Calculated properties

crystal, theory, migration barrier ΔE_m [eV], binding energy of the trap [eV]
hydrogen at 150 °C in copper with 100 ppm added titanium, PBE, 0.355, 0.177